Task: estimate the PBE0@PBE result for wurtzite boron nitride.
Answer: computed band gap 7.2 eV
Experimentally, BN (h-BN, P63/mmc) has a band gap of 6.1 eV.

Q: What does PBE0@PBE give for AlGaN2 (space group P3m1) (-0.5% uniaxial strain along [1-100])?
A: The computed band gap is 4.6 eV.

Task: estimate the HSE06 result for Pb2ZrTiO6 (space group P4/mmm) (started as Pmmm).
Answer: computed band gap 2.9 eV

Q: What does PBE give for YScInN3 (space group Imm2)?
A: The computed band gap is 1.2 eV.

Q: What does PBE0@PBE give for Ga3AlP3As (space group Amm2) (-1.2% uniaxial strain along [100])?
A: The computed band gap is 2.6 eV.

Task: estimate the PBE result for SnGeSi<sub>14</sub> (space group P-42m, no. 111) (-4.5% uniaxial strain along [100], other dimensions held) (remark: doubtful: so small a gap may close between the k-points).
Answer: computed band gap 0.0 eV

Q: What does RPBE+D3(BJ) give for InGaSe<sub>2</sub> (space group P6<sub>3</sub>mc, no. 186) (-1.5% biaxial strain in the (0001) plane)?
A: The computed band gap is 0.8 eV.

Q: What does BLYP give for CrMn<sub>3</sub>O<sub>6</sub> (space group R3, no. 146)?
A: The computed band gap is 0.0 eV.

Task: estimate the GW (G0W0 from PBE) result for Ga<sub>4</sub>Se<sub>3</sub>S (space group Pm, no. 6).
Answer: computed band gap 1.9 eV

Task: estimate the vdW-DF-C09 result for Ta<sub>3</sub>NbN<sub>4</sub>O<sub>4</sub> (space group Cm, no. 8) (+1% biaxial strain in the (001) plane).
Answer: computed band gap 2.0 eV

Q: What does PBE give for Ti<sub>6</sub>VC<sub>2</sub>N<sub>5</sub> (space group R3m, no. 160) (+1.5% biaxial strain in the (0001) plane)?
A: The computed band gap is 0.0 eV.

Q: What does PBEsol give for stannic oxide (SnO<sub>2</sub>) (space group P6<sub>2</sub>22, no. 180) (on the lattice of TiO2)?
A: The computed band gap is 2.3 eV.
In experiments on SnO2 (P42/mnm), the band gap is 3.7 eV (n-type).

Q: What does LDA give for SrHfO<sub>2</sub> (space group R3m, no. 160)?
A: The computed band gap is 0.4 eV.

Task: estimate the r²SCAN result for GaAl<sub>4</sub>PAs<sub>4</sub> (space group R3m, no. 160) (+1% biaxial strain in the (0001) plane).
Answer: computed band gap 1.7 eV

Task: estimate the MS2 result for Na<sub>2</sub>TlIn (space group F-43m, no. 216).
Answer: computed band gap 0.0 eV

Q: What does HSE06 give for GaIn<sub>2</sub>N<sub>3</sub> (space group Cmcm, no. 63)?
A: The computed band gap is 1.2 eV.

Q: What does PBEsol give for HgIn (space group R-3m, no. 166)?
A: The computed band gap is 0.0 eV.
Measurements on HgIn (R-3m) find a band gap of 0 eV (a metal, no gap).

Task: estimate the PW91 result for PdPtGeSi (space group Pm, no. 6).
Answer: computed band gap 0.0 eV

Q: What does PW91 give for cubic cesium lead trifluoride (space group Pm-3m, no. 221)?
A: The computed band gap is 2.9 eV.

Q: What does WC give for gold dioxide (AuO<sub>2</sub>) (space group Fd-3m, no. 227)?
A: The computed band gap is 0.0 eV.

Task: estimate the PBEsol result for Ca<sub>3</sub>SnTi<sub>2</sub>O<sub>9</sub> (space group Cmmm, no. 65).
Answer: computed band gap 2.5 eV

Q: What does HSE06 give for a nanosheet of Pt<sub>3</sub>SSe<sub>5</sub>?
A: The computed band gap is 2.1 eV.

Q: What does HSE06 give for CdTiSb<sub>2</sub> (space group R3m, no. 160)?
A: The computed band gap is 0.0 eV.

Task: estimate the HSE06@PBE result for Ga<sub>3</sub>PAs<sub>2</sub> (space group Imm2, no. 44) (-2.25% uniaxial strain along [001]).
Answer: computed band gap 1.3 eV

Task: estimate the PBE0 result for CuYS<sub>2</sub> (space group I-42d, no. 122).
Answer: computed band gap 3.2 eV

Task: estimate the LDA result for Ag<sub>7</sub>In<sub>3</sub> (space group P3m1, no. 156) (-0.75% biaxial strain in the (0001) plane).
Answer: computed band gap 0.0 eV

Q: What does PBEsol give for Zr3CN2 (space group C2/m) (C2/m order with 50% unlike pairs)?
A: The computed band gap is 0.0 eV.

Q: What does SCAN give for Ti3C2Al (space group P63/mmc)?
A: The computed band gap is 0.0 eV.
Experiment gives it a band gap of 0 eV (MAX phase, a metal, no gap).

Task: estimate the PBE result for Cs<sub>4</sub>BiTaF<sub>12</sub> (space group P-3m1, no. 164) (-3% uniaxial strain along [1-100]).
Answer: computed band gap 2.7 eV

Q: What does HSE06@PBE give for yttrium niobate (YNbO<sub>4</sub>) (space group P-4m2, no. 115) (at 1.5 GPa)?
A: The computed band gap is 3.9 eV.
When YNbO4 (C2/c) at ambient pressure is measured, the optical gap is 4.3 eV (luminescence excitation spectrum).

Q: What does HSE06 give for BaSrZrTiO<sub>6</sub> (space group Pmmm, no. 47) (-2.4% uniaxial strain along [010])?
A: The computed band gap is 3.7 eV.

Task: estimate the PBEsol result for Ba<sub>2</sub>TiPbO<sub>6</sub> (space group P4/mmm, no. 123) (at 16 GPa).
Answer: computed band gap 0.6 eV